{"formula": "BrF5", "sg": "Cmc21", "xc": "HSE06+BSE", "binding energy of the lowest zero-momentum exciton [eV]": 3.389, "lowest bright exciton energy [eV]": 2.366}
{"formula": "HfTa2VC3", "sg": "R3m", "xc": "PBEsol", "density of states within about 0.2 eV of the Fermi energy [states/eV per atom]": 0.745}